Computed values

| compound | system | theory | remark | result |
|---|---|---|---|---|
| amorphous SiO2 with 2.1 OSiMe3 and 2.1 OH per nm² | band of the symmetric Si-O stretch of OH bonded to Si (mixed with the bend of OH bonded to Si; motion of the slab's own bonds; one mode per cell), 1.5 nm² cell | DFT (PBEsol) | not checked against measurements; one small patch, and a learned potential made the glass; rough, from few k-points | in-plane infrared intensity I$_x$ + I$_y$ per cell 44 km/mol |
| 2×1-reconstructed (100) face of silicon with one hydrogen atom chemisorbed on every dimer atom | band of the twist of CH2 bonded to two C (one mode per cell) at the reacting site after the step Si-H* + Si(nPr)(OMe)3 → Si-Si(nPr)(OMe)2* + MeOH, supercell cross-section 1.2 nm² | rev-vdW-DF2 | not checked against measurements; the product may have lower forms | surface-normal component of the infrared intensity per cell 0.0 km/mol |
| hydroxylated α-Al$_2$O$_3$(0001) slab bearing 5.1 terminal and 5.1 bridged OH per square nanometer of surface | band of the bend of OH bonded to three Al (the lower in wavenumber of 2 such; 7 modes per cell), supercell cross-section 1.4 nm² | rev-vdW-DF2 | not checked against measurements | surface-normal component of the infrared intensity per cell 4.1 km/mol |
| NH$_2$/H-terminated AlN(10-10) (one NH$_2$ on each surface Al, one H on each surface N) | band of the rock of NH2 bonded to Al (the higher in wavenumber of 2 such; one mode per cell) at the reacting site after the step N-H* + Hf(NMe2)4 → N-Hf(NMe2)3* + HNMe2, supercell cross-section 0.9 nm² | DFT (PBEsol) | not checked against measurements; the product may have lower forms; less sure, as it couples to atoms that were held | surface-normal component of the infrared intensity per cell 6.1 km/mol |
| Si0.5Ge0.5(100)-(2×1), with one H on each dimer atom | band of the umbrella of CH3 bonded to Si (3 modes per cell) at the reacting site after the step Si-H* + SiMe3(NMe2) → Si-SiMe3* + HNMe2, 1.2 nm² cell | rev-vdW-DF2 | not checked against measurements; one random arrangement of the alloy; the product may have lower forms | surface-normal component of the infrared intensity per cell 5.1 km/mol |
| β-Si$_3$N$_4$(0001) surface terminated with 6.0 NH$_2$ and 6.0 NH per nm² | band of the symmetric N-H stretch of NH2 bonded to Hf (one mode per cell) at the reacting site after the step N-HfCl3* + NH3 → N-HfCl2(NH2)* + HCl (earlier: HfCl4 binds at N-H and loses Cl as HCl), supercell cross-section 1.5 nm² | r2SCAN+rVV10 | not checked against measurements; the product may have lower forms | surface-normal component of the infrared intensity per cell 0.0 km/mol |
| otherwise hydrogen-terminated Ge(110) surface | band of the Si-H stretch of SiH3 bonded to Ge (one mode per cell) at the reacting site before the step SiH3* → SiH* + H2(g) (at two bonded surface atoms (Ge-SiH3 and Ge-H)), supercell cross-section 1.4 nm² | DFT (PBEsol) | not checked against measurements | surface-normal component of the infrared intensity per cell 0.5 km/mol |
| hydroxylated monoclinic ZrO$_2$(-111) with terminal OH, bridging OH and H$_2$O densities of 2.3, 2.3 and 2.3 nm⁻² respectively | band of the bend of OH bonded to two Zr (the lower in wavenumber of 2 such; 3 modes per cell), supercell cross-section 1.3 nm² | r2SCAN+rVV10 | not checked against measurements | surface-normal component of the infrared intensity per cell 250 km/mol |
| TiN(111), with a full layer of NH in the places of the next N | band of the skeletal bend at NH bonded to three Ti (mixed with the antisymmetric Ti-N stretch of NH bonded to three Ti; Ti-N stretch of NH bonded to three Ti; 21 modes per cell), supercell cross-section 0.9 nm² | rev-vdW-DF2 | not checked against measurements; an idealized termination; less sure, as it couples to atoms that were held | surface-normal component of the infrared intensity per cell 0.0 km/mol |
| fluorinated wurtzite ZnO(10-10), with 11.9 F per nm² | band of the antisymmetric Zn-F stretch of F bonded to three Zn (mixed with the skeletal bend at Zn bonded to four F and O; skeletal bend at Zn bonded to two F and two O; 12 modes per cell), supercell cross-section 1.3 nm² | rev-vdW-DF2 | not checked against measurements; less sure, as it couples to atoms that were held | surface-normal component of the infrared intensity per cell 21 km/mol |
| hydroxyl-bearing (111) face of In$_2$O$_3$ (bixbyite structure) with 3.4 OH per nm² in bridging sites | band of the bend of OH bonded to three In (the lower in wavenumber of 2 such; one mode per cell) at the reacting site after the step O-H* + MoO2Cl2 → O-MoO2Cl* + HCl, supercell cross-section 1.8 nm² | DFT (PBEsol) | not checked against measurements; noisy force constants; the product may have lower forms | surface-normal component of the infrared intensity per cell 2.3 km/mol |
| otherwise hydrogen-covered (11-20) face of 4H-SiC | band of the Si-H stretch of SiH3 bonded to C (the higher in wavenumber of 2 such; one mode per cell) at the reacting site after the step SiH4(g) → SiH3* + H* (at two bonded surface atoms (bare Si and bare C)), supercell cross-section 1.1 nm² | DFT (PBEsol) | not checked against measurements; the product may have lower forms | surface-normal component of the infrared intensity per cell 6.2 km/mol |